Computed values

Task: estimate the r²SCAN result for interfacial P in the Cu(111)/Si3N4(0001) coincidence interface (beta polymorph of Si3N4) (most stable site, one solute atom per 0.50 nm², matched at 9:1 surface cells, rotated by 0°, Si3N4 strained by -0.3% and -0.3%) (remark: an idealized interface, with no sites tried inside the Si3N4).
Answer: nearest Cu neighbor distance of the P solute 2.41 Å, net Bader charge of the P solute -0.58 e, Hirshfeld magnetic moment of the phosphorus solute 0.00 μ_B and site volume of the P solute from Voronoi tessellation 12.4 Å3

Q: What does r²SCAN give for P_Al at the (211) twin boundary in θ-CuAl2 (most stable site, one solute atom per 0.74 nm²)?
A: The nearest Cu neighbor distance of the P solute is 2.29 Å, the nearest Al neighbor distance of the P solute is 2.41 Å and the site volume of the P solute from Voronoi tessellation is 15.5 Å3.